DFT results

[r2SCAN meta-GGA] Y2Cu2Zn (Immm, #71), (001)-oriented surface: surface energy = 1.2 J/m2
[r2SCAN meta-GGA] ScNi6Ge4 (P-6m2, #187), (10-10)-oriented surface, without spin polarization: surface energy = 1.7 J/m2
[r2SCAN meta-GGA] Bi12SnO20 (I23, #197), (110)-oriented surface: surface energy = 0.6 J/m2
[r2SCAN meta-GGA] LiHgAsO4 (Pnma, #62), (210)-oriented surface (remark: perhaps lowered by a distortion): surface energy = 0.5 J/m2
[r2SCAN meta-GGA] MgHgTe2 (I-42d), (101) surface: surface energy = 0.3 J/m2
[r2SCAN meta-GGA] InB15As8P8 (C2, #5), (011)-oriented surface: surface energy = 1.4 J/m2
[r2SCAN meta-GGA] Sr4Ca11TiO16 (I4/mmm, #139), (001)-oriented surface: surface energy = 0.6 J/m2
[r2SCAN meta-GGA] Zn3Al2Te6 (C2, #5), (11-1)-oriented surface: surface energy = 0.4 J/m2